tetragonal Ba1 F6 Pb1 Sn1 in No. 129 was studied in r²SCAN+U, where its net magnetic moment equals 0.0 μB/atom.
Within DFT (r2SCAN), Au2Ti6N5 in R-3m (remark: with spin-orbit coupling) is found to have an energy above competing phases of 34 meV/atom.